compound	symmetry	system	theory	remark	isotropic ²⁹Si hyperfine coupling a [MHz]	axial ²⁹Si hyperfine coupling b (A∥ = a + 2b) [MHz]
diamond cubic Si	Fd-3m	interstitial vanadium (V, which isn't a vacancy), charge +1, spin 2, about D2d symmetry, nucleus: Si with 4 Si at 2.33 to 2.35 Å, 4.81 Å from the atom with the most spin, mean of 4 alike	r²SCAN on HSE06 geometries	the ground state is unsure; the isotropic part lacks core polarization	-5.27	-0.33
beta-silicon nitride	-	chromium substitutional on silicon, charge +1, spin 1/2, about Cs symmetry, nucleus: Si with 4 N at 1.72 to 1.76 Å, 3.04 Å from the atom with the most spin, mean of 3 alike	r²SCAN on HSE06 geometries	the isotropic part lacks core polarization	-24.6	-1.79
β-silicon carbide	-	defect pair of an oxygen substitutional on carbon and a missing silicon atom, 3C polytype, charge +1, spin 3/2, about C3v symmetry, nucleus: Si with 4 C at 1.88 to 1.89 Å, 4.61 Å from the atom with the most spin, mean of 6 alike	PBEsol on HSE06 geometries	a state with opposed spins is lower; not HSE06's ground state; the isotropic part lacks core polarization	-2.13	-0.47
zinc-blende SiGe	#216	defect pair of a missing germanium atom and a missing silicon atom, an ordered alloy, charge -1, spin 1/2, about C1 symmetry, nucleus: Si with 4 Ge at 2.39 to 2.42 Å, 2.39 Å from the atom with the most spin	DD-PBE0 on HSE06 geometries	the ground state is unsure; sensitive to the k-mesh; the isotropic part lacks core polarization	-15.0	-4.37